{"compound": "Ga2V2O7", "space_group": "C2/m", "system": "(010) surface, 4.3 Å film", "method": "HISS", "computed band gap [eV]": 2.72}
{"compound": "GeSiC₃", "space_group": "Imm2", "method": "MS2", "density of states within about 0.4 eV of the Fermi level [states/eV per atom]": 0.087}
{"compound": "Cu₂SnCl₆", "space_group": "R3", "system": "2D form, number of layers: 1", "method": "HSE06+D3", "cleavage energy [J/m²]": 0.18}
{"compound": "Ta₆Ir₅Ru₃Al₂", "space_group": "I4mm", "method": "r²SCAN", "density [g/cm³]": 16.33, "mean distance to the nearest neighbour [Å]": 2.691, "lattice constant a [Å]": 4.177, "lattice constant c [Å]": 28.02, "mean distance from Ru to its 13 nearest neighbours [Å]": 2.820, "mean distance from Ir to its 13 nearest neighbours [Å]": 2.859}
{"compound": "CaMgYZn", "space_group": "P4mm", "system": "(110) slab, 5.0 Å slab", "method": "HSE12s", "density of states within about 0.2 eV of the Fermi level [states/eV per atom]": 0.532}
{"compound": "SrAg₂Al₃", "space_group": "P6/mmm", "system": "zinc at the silver position, 1 of 12 replaced", "method": "PET-OMat-S (machine-learned potential)", "substitution energy [eV]": 0.15}
{"compound": "ordered In₀.₅Ga₀.₅Sb", "space_group": "R3m", "method": "r²SCAN", "lattice constant a [Å]": 4.486, "lattice constant c [Å]": 44.11}
{"compound": "Ba2SH2", "space_group": "P-3m1", "system": "(11-20) surface, 8.9 Å film", "method": "mTASK", "ionization potential [eV]": 3.82}
{"compound": "CrB-type ScSi", "space_group": "Cmcm", "system": "(100) slab, 5.9 Å slab", "method": "PET-MAD-S 1.6 (machine-learned potential)", "surface energy [J/m²]": 1.91}
{"compound": "U₂Ni₂In", "space_group": "P4/mbm", "system": "(100) slab, 3.7 Å slab", "method": "PET-OMat-S (machine-learned potential)", "surface energy [J/m²]": 1.47}
{"compound": "Y₃Sc₃RuBi₂", "space_group": "P31m", "system": "cadmium at the bismuth position, 1 of 6 replaced", "method": "HSE06", "remark": "doubtful: the average over energy may be far from the value at the Fermi level itself, and can even change the other way", "density of states within about 0.4 eV of the Fermi level [states/eV per atom]": 0.581}
{"compound": "Au3Ga2Al", "system": "(001) film, about 10 Å thick ({001} on the underlying tetragonal axes), with Ag for the outermost Au", "method": "HSE12", "remark": "doubtful", "work function [eV]": 3.53}
{"compound": "Sn₂Si₅", "space_group": "P1", "system": "phosphorus at the silicon position (site 7 of 10), 1 of 20 replaced", "method": "HSE06", "density of states within about 0.4 eV of the Fermi level [states/eV per atom]": 0.159}
{"compound": "Hf₂ZrTi₂S₁₀", "space_group": "C2/m", "system": "2D form, number of layers: 1", "method": "SOGGA", "electron affinity [eV]": 5.56}
{"compound": "Na₄BaAs₂", "space_group": "R3̄m", "method": "r²SCAN", "lattice constant a [Å]": 4.996, "lattice constant c [Å]": 26.20}
{"compound": "HfTiV2O8", "space_group": "Cmmm", "method": "BEEF-vdW", "remark": "doubtful: it includes the strain energy of another functional's geometry", "formation energy [eV per atom]": -2.78}
{"compound": "V₂O₅", "space_group": "Fdd2", "system": "neutral interstitial hydrogen, 28-atom supercell, O-rich conditions", "method": "SCAN+rVV10", "remark": "doubtful: it includes the strain energy of another functional's geometry", "formation energy [eV]": -0.33}
{"compound": "CoB₂SnO₆", "space_group": "R3̄", "system": "bismuth at the tin position, 1 of 4 replaced", "method": "optB88-vdW", "remark": "doubtful: it includes the strain energy of another functional's geometry", "substitution energy [eV]": 1.55}
{"compound": "ScCu₂Si", "space_group": "Cmcm", "system": "(001) slab, 9.5 Å slab", "method": "HSE06", "density of states within about 0.2 eV of the Fermi level [states/eV per atom]": 0.169}
{"compound": "InSbTe₂", "space_group": "P2₁/m", "system": "2D form, number of layers: 1", "method": "rVV10", "mean distance to the nearest neighbour [Å]": 3.022, "height between the outermost atoms [Å]": 9.485, "lattice constant a [Å]": 4.564, "lattice constant b [Å]": 4.565}
{"compound": "Ba₄InGa₃Bi₄", "space_group": "P3m1", "method": "PET-MAD-S 1.6 (machine-learned potential)", "bulk modulus [GPa]": 34}
{"compound": "BaCa₂Au₂", "space_group": "Cmc2₁", "system": "(110) slab, 8.3 Å slab", "method": "HSE03+SOC", "remark": "doubtful: it includes the strain energy of another functional's geometry", "surface energy [J/m²]": 0.60}
{"compound": "VPt₇Ge₂", "space_group": "I4/mmm", "system": "hafnium at the vanadium position, 1 of 5 replaced", "method": "r²SCAN+rVV10", "remark": "doubtful: it includes the strain energy of another functional's geometry", "substitution energy [eV]": -2.63}
{"compound": "ordered InAs₀.₂₅Sb₀.₇₅", "space_group": "Pm", "method": "vdW-DF-cx", "computed gap between filled and empty levels [eV]": 0.000}
{"compound": "NbIr₂Rh", "space_group": "P4/mmm", "system": "zirconium at the niobium position, 1 of 8 replaced", "method": "r²SCAN", "substitution energy [eV]": -0.75}
{"compound": "Zr4NiP", "space_group": "P4/mcc", "system": "(101) surface, 8.1 Å film", "method": "r²SCAN", "mean distance to the nearest neighbour [Å]": 2.631, "distance between the film's outermost nuclei [Å]": 6.653, "shortest distance between two atoms [Å]": 2.535}
{"compound": "Sc₂CuAl", "space_group": "P4/mmm", "system": "zirconium at the scandium position, 2.78% Zr substitution", "method": "GGA-PBEsol", "density of states within about 0.4 eV of the Fermi level [states/eV per atom]": 0.733}
{"compound": "TaNb₂", "space_group": "I4/mmm", "system": "(001) slab, 9.8 Å slab", "method": "r²SCAN", "surface energy [J/m²]": 2.41}
{"compound": "MoCr", "system": "(010) film, about 11 Å thick ({110} on the underlying cubic axes), with Ta for the outermost Cr", "method": "GGA-PBEsol", "mean distance to the nearest neighbour [Å]": 2.571, "height between the outermost atoms [Å]": 8.731, "distance from a replaced site to the nearest atom of the rest of the film [Å]": 2.571}
{"compound": "Fe3Ga2", "system": "(10-11) film, about 8 Å thick, with Ru for the outermost Fe", "method": "HSE06", "remark": "doubtful", "work function [eV]": 4.33}
{"compound": "Cd₂SnSiAs₄", "space_group": "I4̄", "method": "mBEEF", "mean electron effective mass [electron masses]": 0.04}
{"compound": "Mg₄Zn₄S₅Te₃", "space_group": "P3m1", "system": "bismuth at the tellurium position (site 3 of 3), 1 of 9 replaced", "method": "r²SCAN+D4", "substitution energy [eV]": 2.43}